Computed values

(10-10)-oriented Pb₂CdSe₃ surface (No. 164), 14.6 Å thick layer | r²SCAN+rVV10+SOC (remark: doubtful: it includes the strain energy of another functional's geometry) | E_surf 0.5 J/m^2